Computed values

Cs2SnAs2Te6 (space group P-3) by r2SCAN+rVV10 -> 5p orbital population per Cs atom (occupied states) 6.0, mean energy of the filled cesium 5p states measured from the valence band edge -8.33 eV, 5s orbital population per Sn atom (occupied states) 1.4, mean energy of the filled tin 5s states measured from the valence band edge -7.59 eV, 5p orbital population per Sn atom (occupied states) 2.2, mean energy of the filled tin 5p states measured from the valence band edge -4.46 eV
C₁₇H₁₇NO₂S (space group P-1) by r2SCAN+rVV10 -> 2p orbital population per N atom (occupied states) 3.4, mean energy of the filled nitrogen 2p states measured from the valence band edge -5.61 eV, 3p orbital population per S atom (occupied states) 1.5, mean energy of the filled sulfur 3p states measured from the valence band edge -7.51 eV
Pd₇CaSr₂B₂ (space group R-3m) by DFT (r2SCAN) -> 4d orbital population per Pd atom (occupied states) 9.3, barycentre of the filled part of the Pd 4d band referenced to the Fermi energy -3.37 eV, 2p orbital population per B atom (occupied states) 2.5, barycentre of the filled part of the B 2p band referenced to the Fermi energy -4.56 eV
KGaCl3 (space group P21/c) by r2SCAN+rVV10 -> 3p orbital population per K atom (occupied states) 6.0, mean energy of the filled potassium 3p states measured from the valence band edge -12.30 eV, 4s orbital population per Ga atom (occupied states) 1.0, mean energy of the filled gallium 4s states measured from the valence band edge -6.34 eV, 4p orbital population per Ga atom (occupied states) 1.6, 3p orbital population per Cl atom (occupied states) 5.5
vuagnatite (CaAlSiO₅H) by DFT (r2SCAN) -> 2p orbital population per O atom (occupied states) 5.2, mean energy of the filled oxygen 2p states measured from the valence band edge -2.59 eV
Cs₂TeO₄ (space group Pnma) by DFT (r2SCAN) -> 2p orbital population per O atom (occupied states) 5.0, mean energy of the filled oxygen 2p states measured from the valence band edge -1.09 eV
AlIn₂Au₄Ca (space group R-3m) by DFT (r2SCAN) -> 3p orbital population per Al atom (occupied states) 2.3, barycentre of the filled part of the Al 3p band referenced to the Fermi energy -4.73 eV
GeP (space group P-3m1) by r2SCAN+rVV10 -> 4s orbital population per Ge atom (occupied states) 1.3, barycentre of the filled part of the Ge 4s band referenced to the Fermi energy -10.47 eV, 4p orbital population per Ge atom (occupied states) 2.5, 3p orbital population per P atom (occupied states) 3.5, barycentre of the filled part of the P 3p band referenced to the Fermi energy -4.13 eV
In₄MnCuS₈ (space group R3m) by DFT (r2SCAN) -> 3d orbital population per Cu atom (occupied states) 9.7, barycentre of the filled part of the Cu 3d band referenced to the Fermi energy -1.86 eV, 3d orbital population per Mn atom (occupied states) 5.2, barycentre of the filled part of the Mn 3d band referenced to the Fermi energy -3.44 eV, 5s orbital population per In atom (occupied states) 0.9, barycentre of the filled part of the In 5s band referenced to the Fermi energy -6.94 eV
Cu₂GdLiF₈ (space group I422) by r2SCAN+U -> 2p orbital population per F atom (occupied states) 5.7, mean energy of the filled fluorine 2p states measured from the valence band edge -2.44 eV
Pd₂MgLa (space group Pmmn) by DFT (r2SCAN) -> 5d orbital population per La atom (occupied states) 2.1, barycentre of the filled part of the La 5d band referenced to the Fermi energy -2.29 eV, 4f orbital population per La atom (occupied states) 0.2, barycentre of the filled part of the La 4f band referenced to the Fermi energy -2.29 eV, 4d orbital population per Pd atom (occupied states) 9.4, barycentre of the filled part of the Pd 4d band referenced to the Fermi energy -3.13 eV
Ac2ZnSnO6 (space group P21/c) by DFT (r2SCAN) -> 3d orbital population per Zn atom (occupied states) 9.9, mean energy of the filled zinc 3d states measured from the valence band edge -4.26 eV, 6d orbital population per Ac atom (occupied states) 1.1, mean energy of the filled actinium 6d states measured from the valence band edge -2.51 eV, 5f orbital population per Ac atom (occupied states) 0.4, mean energy of the filled actinium 5f states measured from the valence band edge -2.25 eV
Ni₄Sc₅Ge₆ (space group Immm) by DFT (r2SCAN) -> 4p orbital population per Ge atom (occupied states) 3.2, barycentre of the filled part of the Ge 4p band referenced to the Fermi energy -3.41 eV
InCu₂KCl₆ (space group R-3) by r2SCAN+rVV10 -> 3p orbital population per K atom (occupied states) 6.0, mean energy of the filled potassium 3p states measured from the valence band edge -13.23 eV, 3d orbital population per Cu atom (occupied states) 9.8, mean energy of the filled copper 3d states measured from the valence band edge -0.60 eV, 5s orbital population per In atom (occupied states) 0.9, mean energy of the filled indium 5s states measured from the valence band edge -8.05 eV
KAgSeO4 (space group P31c) by DFT (r2SCAN) -> 2p orbital population per O atom (occupied states) 4.9, mean energy of the filled oxygen 2p states measured from the valence band edge -2.98 eV
Ga₄Fe₃V₉ (space group Pm) by DFT (r2SCAN) -> 3d orbital population per V atom (occupied states) 4.0, barycentre of the filled part of the V 3d band referenced to the Fermi energy -1.65 eV, 3d orbital population per Fe atom (occupied states) 6.8, barycentre of the filled part of the Fe 3d band referenced to the Fermi energy -2.51 eV, 4s orbital population per Ga atom (occupied states) 1.2, barycentre of the filled part of the Ga 4s band referenced to the Fermi energy -7.47 eV